Simulation summary

At the DFT-PBE level, titanium orthosilicate in P2, monoclinic shows a shortest Ti–X distance (X in the first shell) of 1.808 angstrom and a longest Ti bond length in the first coordination shell of 1.826 angstrom.
At the DFT-PBE level, Ti2PtPdSi4 in Pm shows a shortest Ti–X distance (X in the first shell) of 2.545 angstrom and a longest Ti bond length in the first coordination shell of 3.024 angstrom.
According to DFT-r2SCAN, C4 Hf1 Nb2 Ti1 in C2/m, monoclinic has a shortest Ti–X distance (X in the first shell) of 2.223 angstrom and a longest Ti bond length in the first coordination shell of 2.227 angstrom.
At the DFT-PBEsol level, Ge1 Si1 Ti1 Zr1 in Pm, monoclinic shows a shortest Ti–X distance (X in the first shell) of 2.572 angstrom and a longest Ti bond length in the first coordination shell of 2.904 angstrom.
At the DFT-PBEsol level, Hf1 Si4 Ti3 in Pm, monoclinic shows a shortest Ti–X distance (X in the first shell) of 2.544 angstrom and a longest Ti bond length in the first coordination shell of 2.814 angstrom.
According to DFT-PBE, N6 Sn1 Ti5 in C2/m, monoclinic has a shortest Ti–X distance (X in the first shell) of 2.090 angstrom and a longest Ti bond length in the first coordination shell of 2.312 angstrom.
At the DFT-PBEsol level, TiNbN2 in C2/m shows a shortest Ti–X distance (X in the first shell) of 2.081 angstrom and a longest Ti bond length in the first coordination shell of 2.158 angstrom.
According to DFT-r2SCAN, N5 Ti3 Zr2 in C2/m, monoclinic has a shortest Ti–X distance (X in the first shell) of 2.109 angstrom and a longest Ti bond length in the first coordination shell of 2.226 angstrom.